Computed values

At the r2SCAN level, GaRhMg<sub>2</sub>Ba (P4/mmm) shows a reflectance at 450 nm of 48 %, a reflectance at 550 nm of 42 %, a reflectance at 633 nm of 39 % and a reflectance at 650 nm of 39 %. At the r2SCAN shifted to the HSE06 gap level, Mg<sub>2</sub>Y<sub>3</sub>Sb<sub>3</sub>O<sub>14</sub> (R-3m) shows a threshold energy for direct absorption of 1 per micrometer of 5.11 eV, a calculated optical absorption onset relative to E<sub>g</sub> of 0.23 eV, a threshold energy for direct absorption of 10 per micrometer of 5.86 eV, an absorption coefficient at 589 nm from direct transitions of 0.00 per μm and a limiting efficiency of a 0.5-micrometre-thick solar cell based on the direct absorption spectrum of 0.0 %.